DD-RSH-CAM predicts that Cr in an interstitial position (Cr_i) in HfZrO4 (P-1) (ordered alloy) (remark: a lower state may be missing; a further charge may be stable; this method missed its lab check) has a maximum stable charge state of 4 e.
r2SCAN+rVV10 with HSE06 band edges gives N at the Te position (NTe) in Bi3SbTe6 (R-3m) (ordered alloy, 6c site with 3 Bi nearest neighbors at an average distance of 3.07 Å) (remark: a lower state may be missing; this method missed its lab check) a maximum stable charge state of 0.00 e and a minimum stable charge state of -1 e.
DD-RSH-CAM predicts that vanadium (V, which isn't a vacancy) on Al's site in ScAl7N8 (Cm) (an ordered alloy, on the 2a site with 4 N neighbours at a mean 1.91 Å) (remark: this method missed its lab check) has a maximum stable charge state of 2 e.
r2SCAN with HSE06 band edges gives K at the Y position (KY) in rhombohedral YOF (remark: the carriers may be the host's own; a charge may not be stable; a further charge may be stable) a maximum stable charge state of 2 e.
DFT-HSE06 gives Ag on Ga's site in GaAl3P4 (P-43m) (an ordered alloy) a maximum stable charge state of 1 e and a minimum stable charge state of -2 e.
DD-RSH-CAM predicts that Ir at the Cd position (IrCd) in CdTe (remark: a charge may not be stable; a further charge may be stable) has a maximum stable charge state of 2 e.
DD-RSH-CAM predicts that Ru at the Zr position (RuZr) in zircon-type ZrSiO4 has a maximum stable charge state of 2 e.
DFT-HSE06 predicts that Cd at the Hf position (CdHf) in 1T-HfS2 (remark: a further charge may be stable) has a maximum stable charge state of 0.00 e and a minimum stable charge state of -2 e.
r2SCAN with HSE06 band edges predicts that Er on Zr's site in monoclinic ZrO2 (P21/c) (remark: a further charge may be stable; this method missed its lab check) has a maximum stable charge state of 1 e and a minimum stable charge state of -1 e.
DFT-HSE06 gives interstitial Ar in rhombohedral Bi2Te3 (R-3m) (remark: a lower state may be missing; the carriers may be the host's own; a charge may not be stable; this method missed its lab check) a maximum stable charge state of 2 e and a minimum stable charge state of 0.00 e.
DFT-HSE06 predicts that Co in an interstitial position (Co_i) in MgZnSe2 (P-4m2) (ordered alloy) (remark: a lower state may be missing; a further charge may be stable; this method missed its lab check) has a maximum stable charge state of 2 e and a minimum stable charge state of 0.00 e.
DFT-HSE06 predicts that As at the Zn position (AsZn) in MgZn3Se4 (P-43m) (ordered alloy) (remark: a charge may not be stable) has a maximum stable charge state of 2 e.
r2SCAN with HSE06 band edges gives Ge at the Al position (GeAl) in Ga3AlP4 (P-43m) (ordered alloy) (remark: this method missed its lab check) a maximum stable charge state of 1 e and a minimum stable charge state of 0.00 e.
r2SCAN+rVV10 with HSE06 band edges predicts that Pd in an interstitial position (Pd_i) in γ-InSe (remark: a lower state may be missing) has a maximum stable charge state of 1 e and a minimum stable charge state of 0.00 e.
r2SCAN+rVV10 with HSE06 band edges predicts that Sn at the Al position (SnAl) in Al4Sb3As (P-43m) (ordered alloy) (remark: a further charge may be stable; this method missed its lab check) has a maximum stable charge state of 1 e and a minimum stable charge state of 0.00 e.
r2SCAN with HSE06 band edges predicts that Sn at the Al position (SnAl) in Al8SbAs7 (F-43m) (ordered alloy, 16e Wyckoff site, 4-fold As coordination, average bond length 2.48 Å) (remark: a further charge may be stable; this method missed its lab check) has a maximum stable charge state of 1 e and a minimum stable charge state of 0.00 e.
dielectric-dependent range-separated hybrid r2SCAN gives P on N's site in free-standing monolayer ZrNCl (β) (remark: a further charge may be stable) a highest stable charge state of 2 e and a lowest stable charge state of 0.00 e.
DD-RSH-CAM predicts that Si in an interstitial position (Si_i) in Ge4SeS3 (P-1) (ordered alloy) (remark: a charge may not be stable; a lower state may be missing; a further charge may be stable; this method missed its lab check) has a maximum stable charge state of 4 e.
DD-RSH-CAM gives Au at the Y position (AuY) in YAG (Y3Al5O12) (Ia-3d) (remark: the carriers may be the host's own; a charge may not be stable) a maximum stable charge state of 2 e.
r2SCAN with HSE06 band edges gives Pd at the Al position (PdAl) in InAl3As4 (P-43m) (ordered alloy) a maximum stable charge state of 1 e and a minimum stable charge state of -2 e.
DFT-HSE06 predicts that Br substituting for As in luzonite-type Ga0.75Al0.25As (alloy with ordered site occupancies) (remark: a further charge may be stable) has a maximum stable charge state of 2 e and a minimum stable charge state of 0.00 e.
DD-RSH-CAM predicts that Cd at the Li position (CdLi) in ferroelectric LiNbO3 (remark: a further charge may be stable; this method missed its lab check) has a maximum stable charge state of 1 e and a minimum stable charge state of 0.00 e.
DFT-HSE06 predicts that Mn at the Zr position (MnZr) in antiferroelectric PbZrO3 (remark: the carriers may be the host's own; a charge may not be stable; a further charge may be stable; this method missed its lab check) has a maximum stable charge state of 3 e.
r2SCAN with HSE06 band edges predicts that interstitial Li in zinc-blende CdS (F-43m) (remark: a lower state may be missing) has a maximum stable charge state of 1 e and a minimum stable charge state of 0.00 e.
DFT-HSE06 gives Be at the Al position (BeAl) in In3AlAs4 (P-43m) (ordered alloy) (remark: not checked against measurements) a maximum stable charge state of 0.00 e and a minimum stable charge state of -1 e.
DD-RSH-CAM gives Pb at the Be position (PbBe) in α-BeO (remark: a further charge may be stable) a maximum stable charge state of 2 e and a minimum stable charge state of -4 e.
r2SCAN with HSE06 band edges predicts that Cd at the In position (CdIn) in InAlP2 (P-4m2) (remark: this method missed its lab check) has a maximum stable charge state of 0.00 e and a minimum stable charge state of -1 e.
DD-RSH-CAM gives Nb at the As position (NbAs) in As2Se3 (C2/m) (4i Wyckoff site, 6 Se neighbours, mean distance 2.68 Å) (remark: this method missed its lab check) a maximum stable charge state of 2 e.
r2SCAN with HSE06 band edges predicts that Mn at the Ge position (MnGe) in quartz-type GeO2 (remark: the carriers may be the host's own; a charge may not be stable; a further charge may be stable; this method missed its lab check) has a maximum stable charge state of 2 e.
DD-RSH-CAM predicts that C at the O position (CO) in MgZnO2 (Pmc21) (ordered alloy, substitution at a 2a site surrounded by 2 magnesium and 2 zinc atoms, on average 1.98 Å away) has a maximum stable charge state of 6 e and a minimum stable charge state of -1 e.
DFT-HSE06 predicts that B on Te's site in rhombohedral Sb2Te3 (R-3m) (on the 6c site with 3 Sb neighbours at a mean 3.00 Å) (remark: this method missed its lab check) has a maximum stable charge state of 0.00 e.
DFT-HSE06 gives Hf at the Al position (HfAl) in GaAlSb2 (P-4m2) (ordered alloy) (remark: this method missed its lab check) a maximum stable charge state of 1 e and a minimum stable charge state of 0.00 e.